Computed values

Y2CuAl3 (P3m1, No. 156) / BEEF-vdW (remark: doubtful: it includes the strain energy of another functional's geometry) / heat of formation -0.45 eV/atom
Cs2InBr4Cl (I4mm, No. 107) / PBEsol / V/N 39.0 A^3/atom